Calculated properties

copper dialuminide (I4/mcm), free-standing 3.11 nm thick (110) film, 29 atomic layers, both faces Al-terminated and cut 1.35 Å above the next Al layer, 300 K, current along [1-1-1] by r²SCAN (remark: not checked against measurements) => ballistic conductance per width (Fermi level shifted by -0.2 eV) 29.4 G₀/nm, ballistic conductance per width (Fermi level shifted by -0.1 eV) 30.9 G₀/nm, ballistic conductance per width (Fermi level shifted by +0.1 eV) 31.1 G₀/nm, ballistic conductance per width (Fermi level shifted by +0.2 eV) 29.6 G₀/nm